Crystal  Case  Method  Remark  Hf(film)–Ru(electrode) contacts per unit interface area [per nm²]  Shortest contact distance between film Hf and electrode Ru atoms [Å]  Average Hf–Ru contact length (Hf in the film, Ru in the electrode) [Å]
shorted FeCAP made of (111)-oriented Pca21 Hf0.5Zr0.5O2 and Ru(0001) electrodes  6 cation planes thick, ordered alloy, hcp Ru strained to fit the film, abrupt single-domain model, polarization counted from cubic fluorite, with 1 O removed for each outermost cation at its top interface, polarized toward the top interface, at the interface that the polarization points away from  r²SCAN+rVV10  not checked against measurements  15.5  2.99  3.42